DFT results

wurtzite ZnO (P63mc), Ag on Zn's site by PBE0 -> E(+/0) - E_VBM 0.62 eV, E(0/−) - E_VBM 1.50 eV [measured: ZnO (P63mc): defect level above the valence band 0.2 eV (for Ag, acceptor, photoluminescence)]
rhombohedral UNa8O6 (R-3) by r²SCAN+rVV10 -> exfoliation energy (E_exf) 39.6 meV/Å², E_exf 77 meV per atom, exfoliation energy without layer relaxation 47.8 meV/Å², exfoliation energy for a more favorable stacking order 40.6 meV/Å², monolayer DOS at EF 0.36 per eV per atom
Dy3AgGeS7 (P63), Al on Ge's site, in the growth that favours it most by r²SCAN with HSE06 band edges -> E_f(q = +1, EF = E_VBM) 1.82 eV, E_f(q = 0, EF = E_VBM) 1.55 eV, E_f(q = -1, EF = E_VBM) 1.59 eV
tetragonal SiSe2 (I-42d), self-localized hole by r²SCAN+rVV10 (remark: no self-trapped carrier was found) -> energy gain of the trapped state over the delocalized state 0.00 eV
PmTh2Pd (Cmcm) by DFT-r2SCAN -> E_f -0.40 eV atom⁻¹
ZrSiO4 (I41/amd), Al on Si's site next to a vacancy of O by DFT-HSE06 -> pair binding energy for Al_Si^0 + v_O^2+ ⇌ (Al_Si-v_O)^2+ (positive if bound) 1.04 eV, pair binding energy for Al_Si^- + v_O^2+ ⇌ (Al_Si-v_O)^+ (positive if bound) 1.06 eV, pair binding energy for Al_Si^- + v_O^+ ⇌ (Al_Si-v_O)^0 (positive if bound) 0.84 eV, pair binding energy for Al_Si^- + v_O^0 ⇌ (Al_Si-v_O)^- (positive if bound) -0.18 eV, pair binding energy for Al_Si^- + v_O^- ⇌ (Al_Si-v_O)^2- (positive if bound) -0.57 eV
Ag5(PO4)Se (P4/nmm), F on Se's site by r²SCAN with HSE06 band edges -> E(+/0) - E_VBM 0.48 eV, E_CBM - E(+/0) 0.87 eV, E(0/−) - E_VBM 0.67 eV, E_CBM - E(0/−) 0.68 eV
monoclinic BiYO4 (C2/c) by DFT-r2SCAN -> E_f -2.20 eV atom⁻¹
rock-salt SrTe, (1 0 0) slab, terminated by SrTe over SrTe by r²SCAN+rVV10 -> outward shift δz of outer Sr atoms with respect to mid-slab -0.09 Å, outward shift δz of outer Te atoms with respect to mid-slab 0.06 Å
orthorhombic Pr3SbO7 (Cmcm), (2 0 1) slab, terminated by O (out of PrO2) over O (out of PrO2), PrSbO (out of PrSbO2) and PrO2, from the bulk band edges by DFT-HSE06 (remark: 4f levels left out) -> conduction band minimum below the vacuum level 3.00 eV
rhombohedral Ni4ZnO8 (R-3m), (0001) slab, terminated by a half layer of Zn over 4 O by DFT-r2SCAN -> work function 4.68 eV
orthorhombic ScTeO3F (Pnna), Cl on the O site, Wyckoff 8e, x = 0.05, y = 0.16, z = 0.35 by r²SCAN with HSE06 band edges -> no-phonon line energy for hole trapping by the defect in charge state 0 2.77 eV, relaxation energy for hole capture in charge state 0 1.46 eV, average phonon energy ⟨ħω⟩ for hole trapping at a defect of charge 0 50 meV, lower bound on the electron–phonon coupling strength (Huang–Rhys S) for hole capture at defect charge 0 29.1, classical hole capture barrier from the configuration coordinate diagram (initial charge 0) 0.29 eV, luminescence band maximum for radiative capture of a hole by the defect with charge 0 1.31 eV
tetragonal SnPtO4 (I4_1md), (1 0 0) slab, terminated by O over PtSnO2, from the bulk band edges by DFT-r2SCAN -> ionization energy 7.05 eV
trigonal SrGeWO6 (P312), (11-20) slab, terminated by a half layer of O over a half layer of O and O, from the bulk band edges by DFT-r2SCAN -> ionization energy 8.26 eV
trigonal MoWS4 (P-3m1), S self-interstitial, at the allowed chemical potentials that minimize its formation energy by r²SCAN+rVV10 with HSE06 band edges (remark: further charges may be stable) -> ΔHf (EF = E_VBM + Eg/2) 2.65 eV
chalcopyrite ZnGeAs2 (I-42d), Al on Zn's site by DFT-HSE06 (remark: further charges may be stable) -> E(+/0) - E_VBM 1.03 eV, E_CBM - E(+/0) 0.00 eV